{"formula": "Rh₃CoLa₈", "sg": "R-3m", "xc": "r2SCAN", "E_f [eV atom⁻¹]": -0.4}